Q: What does LDA give for V2Te3 (C2/m)?
A: The electronic DOS in a window of about ±0.2 eV centered on the Fermi energy is 0.645 states/eV per atom.

Task: estimate the HSE06 result for the (0001) face of PdCu3 (P6_3/mmc) (8.4 Å film) (remark: doubtful).
Answer: electronic DOS in a window of about ±0.2 eV centered on the Fermi energy 0.241 states/eV per atom